DFT results

HSE06-D3(BJ)//r²SCAN+rVV10 run on fluorinated wurtzite ZnO(10-10), with 11.9 F per nm², reaction Zn* + F* + HBr(g) → ZnBr* + HF(g) at a top Zn atom (originally bonded to 4 F and 1 O), 1.34 nm² cell (remark: not checked against measurements; the surface is metastable, as it has a lower form) finished: reaction energy of the ligand's uptake = -0.93 eV
HSE06-D3(BJ)//r²SCAN+rVV10 run on fluorinated monoclinic ZrO2(-111), with 18.0 F per nm², reaction Zr(CH3)2* + F* + CH4(g) → Zr(CH3)3* + HF(g) at a top Zr atom (originally bonded to already come out onto the surface, 6.4 Å from its site, and has 6 F), in a rebuilt form of the surface, 1.33 nm² cell (remark: not checked against measurements; includes a rearrangement of the surface; the surface has many rebuilt forms, and lower ones may exist; the surface is metastable, as it has a lower form) finished: reaction energy of the ligand's uptake = 2.50 eV
ωB97M-V//r²SCAN+rVV10 run on fluorinated α-phase Al2O3(0001) with 15.3 F per square nanometre, reaction Al(C2H5)* + F* + Zn(C2H5)2(g) → Al(C2H5)2* + ZnF(C2H5)(g) at a top Al atom (originally bonded to 3 O and 3 F), 1.37 nm² slab cell (remark: not checked against measurements) finished: reaction energy of the ligand's uptake = 2.18 eV
HSE06-D3(BJ)//r²SCAN+rVV10 run on fluorinated (-111)-oriented slab of monoclinic HfO2 with 18.3 × 10¹⁴ fluorine atoms per cm², reaction Hf(acnac)* + F* + Hacnac(g) → Hf(acnac)2* + HF(g) (acnac = 4-iminopent-2-en-2-olate) at a top Hf atom (originally bonded to already come out onto the surface, 6.3 Å from its site, and has 6 F), restructured surface, 1.31 nm² supercell (remark: not checked against measurements; the surface has many rebuilt forms, and lower ones may exist; the surface is metastable, as it has a lower form) finished: reaction energy of the ligand's uptake = -0.96 eV
RPBE//r²SCAN+rVV10 run on fluorinated rutile SnO2(110), with 9.3 F per nm², reaction SnCl2* + F* + SiCl4(g) → SnCl3* + SiFCl3(g) at a top Sn atom (originally bonded to 5 O and 1 F), 1.29 nm² cell (remark: not checked against measurements; a state may be metastable; sensitive to the slab's thickness) finished: reaction energy of the ligand's uptake = -1.18 eV
r²SCAN+rVV10 run on (10-10) LaCl3, reaction La(NH3)* + NH3(g) → La(NH3)2* at a top La atom (originally bonded to 8 Cl), 1.96 nm² slab cell (remark: not checked against measurements; a state may be metastable) finished: reaction energy of the ligand's uptake = -0.61 eV
RPBE//r²SCAN+rVV10 run on AlF3/α-AlF3(01-12) with one AlF3 unit added, reaction Al(acac)* + F* + Hacac(g) → Al(acac)2* + HF(g) at the added Al atom (originally bonded to 5 F), 1.92 nm² slab cell (remark: not checked against measurements; a state may be metastable) finished: reaction energy of the ligand's uptake = -0.62 eV
HSE06-D3(BJ)//r²SCAN+rVV10 run on (010) YF3, reaction Y* + F* + H(Me2amd)(g) → Y(Me2amd)* + HF(g) (Me2amd = N,N'-dimethylacetamidinate) at a top Y atom (originally bonded to 8 F), 1.66 nm² slab cell (remark: not checked against measurements) finished: reaction energy of the ligand's uptake = 0.56 eV
RPBE//r²SCAN+rVV10 run on (0001) LaF3, reaction La* + F* + CH3COOH(g) → La(CH3COO)* + HF(g) at a top La atom (originally bonded to 9 F), 1.33 nm² slab cell (remark: not checked against measurements) finished: reaction energy of the ligand's uptake = 0.42 eV
rev-vdW-DF2//r²SCAN+rVV10 run on bare bixbyite In2O3(111), reaction In(hfac)* + Hhfac(g) → In(hfac)2* + H* (on O) at a top In atom (originally bonded to 5 O), 1.78 nm² cell (remark: not checked against measurements; a state may be metastable) finished: reaction energy of the ligand's uptake = -1.07 eV
r²SCAN+rVV10 run on fluorinated β-Ga2O3 (010) surface with an F coverage of 11.6 nm⁻², reaction Ga* + PEt3(g) → Ga(PEt3)* at a top Ga atom (originally bonded to 3 F and 2 O), 1.37 nm² slab cell (remark: not checked against measurements; the surface is metastable, as it has a lower form) finished: reaction energy of the ligand's uptake = -2.67 eV
RPBE//r²SCAN+rVV10 run on β-phase ZrF4(100), reaction ZrBr3* + F* + HBr(g) → ZrBr4* + HF(g) at a top Zr atom (originally bonded to 6 F), 1.54 nm² slab cell (remark: not checked against measurements; a state may be metastable) finished: reaction energy of the ligand's uptake = 1.20 eV
HSE06-D3(BJ)//r²SCAN+rVV10 run on bare (01-12) face of alpha-phase Fe2O3, reaction Fe(acac)* + Hacac(g) → Fe(acac)2* + H* (on O) at a top Fe atom (originally bonded to 5 O), 1.35 nm² slab cell (remark: not checked against measurements; a state may be metastable; crowded by its periodic images) finished: reaction energy of the ligand's uptake = -0.97 eV
HSE06-D3(BJ)//r²SCAN+rVV10 run on (10-14) MgCl2, reaction Mg* + Cl* + NH3(g) → Mg(NH2)* + HCl(g) at a top Mg atom (originally bonded to 5 Cl), 1.56 nm² slab cell (remark: not checked against measurements) finished: reaction energy of the ligand's uptake = 1.01 eV
RPBE//r²SCAN+rVV10 run on FeCl2(10-14), reaction Fe* + Cl* + H2(g) → FeH* + HCl(g) at a top Fe atom (originally bonded to 5 Cl), 1.50 nm² cell (remark: not checked against measurements; a structure isn't fully relaxed; its electronic state is in doubt) finished: reaction energy of the ligand's uptake = 1.02 eV
rev-vdW-DF2//r²SCAN+rVV10 run on β-phase ZrF4(100), reaction Zr* + F* + Al(CH3)3(g) → Zr(CH3)* + AlF(CH3)2(g) at a top Zr atom (originally bonded to 6 F), 1.54 nm² slab cell (remark: not checked against measurements) finished: reaction energy of the ligand's uptake = 0.29 eV
rev-vdW-DF2//r²SCAN+rVV10 run on fluorinated bixbyite Y2O3(111), with 3.1 F per nm², reaction Y* + F* + HCOOH(g) → Y(HCOO)* + HF(g) at a top Y atom (originally bonded to 3 O and 3 F), 1.94 nm² cell (remark: not checked against measurements; a state may be metastable) finished: reaction energy of the ligand's uptake = 0.23 eV
rev-vdW-DF2//r²SCAN+rVV10 run on (10-14) NiCl2, reaction Ni(OiPr)* + Cl* + iPrOH(g) → Ni(OiPr)2* + HCl(g) at a top Ni atom (originally bonded to 5 Cl), 1.44 nm² slab cell (remark: not checked against measurements) finished: reaction energy of the ligand's uptake = 0.70 eV
r²SCAN+rVV10 run on amorphous-state HfF4, reaction Hf* + F* + CH4(g) → Hf(CH3)* + HF(g) at a top Hf atom (originally bonded to 6 F), 1.39 nm² slab cell (remark: not checked against measurements; one site of one small amorphous model) finished: reaction energy of the ligand's uptake = 2.37 eV
rev-vdW-DF2//r²SCAN+rVV10 run on CoCl2(10-14), reaction Co* + Cl* + Hacac(g) → Co(acac)* + HCl(g) at a top Co atom (originally bonded to 5 Cl), 1.49 nm² cell (remark: not checked against measurements) finished: reaction energy of the ligand's uptake = 0.27 eV
r²SCAN+rVV10 run on GaF3(01-12) at its fivefold site, reaction Ga* + F* + HNMe2(g) → Ga(NMe2)* + HF(g) at a top Ga atom (originally bonded to 5 F), 2.01 nm² cell (remark: not checked against measurements; a state may be metastable; a structure isn't fully relaxed; its electronic state is in doubt) finished: reaction energy of the ligand's uptake = 1.49 eV
HSE06-D3(BJ)//r²SCAN+rVV10 run on (01-12) InF3, reaction In* + CO(g) → In(CO)* at a top In atom (originally bonded to 6 F), 1.17 nm² slab cell (remark: not checked against measurements) finished: reaction energy of the ligand's uptake = -0.25 eV
ωB97M-V//r²SCAN+rVV10 run on amorphous-state AlOF, reaction AlI* + F* + HI(g) → AlI2* + HF(g) at a top Al atom (originally bonded to 4 F and 2 O), restructured surface, 1.39 nm² supercell (remark: not checked against measurements; a state may be metastable; one site of one small amorphous model) finished: reaction energy of the ligand's uptake = 0.69 eV
ωB97M-V//r²SCAN+rVV10 run on ZnF2(110) plus one ZnF2 unit, reaction Zn* + F* + Al(CH3)3(g) → Zn(CH3)* + AlF(CH3)2(g) at the added Zn atom (originally bonded to 5 F), 1.65 nm² slab cell (remark: not checked against measurements) finished: reaction energy of the ligand's uptake = -0.81 eV
ωB97M-V//r²SCAN+rVV10 run on a-SiO2 with 4.1 F/nm², reaction Si* + F* + SiH4(g) → SiH* + SiH3F(g) at a top Si atom (originally bonded to 3 O and 1 F), 1.45 nm² slab cell (remark: not checked against measurements; one patch of a glass that a learned potential made) finished: reaction energy of the ligand's uptake = 0.25 eV